Simulation summary

gas-phase reaction Co(CO)2(NO)(OH2) → Co(CO)(NO)(OH2) + CO; PBE0-D3(BJ); Co-C distance to the leaving ligand in the reactant: 1.804 Å; total Wiberg-Mayer bond order to the leaving ligand: 0.75; relaxed force constant of the bond that breaks: 225 N/m; Bader charge on the leaving ligand in the reactant: -0.20 e; electronic dissociation energy to unrelaxed fragments: 169 kJ/mol
m-HfO₂ (111) slab in vacuum (P21/c, 8 cation layers), 4 H₂O adsorbed on each surface per 49 Å² cell; one-shot HSE06 on r²SCAN+rVV10 orbitals and geometries (remark: the same calculation in r2SCAN+rVV10 missed its lab check); surface energy (mean of both faces, relative to the crystal and free H2O at 0 K): -0.07 J/m2; energy change from the bare film (per H2O taken up, negative if favorable): -1.074 eV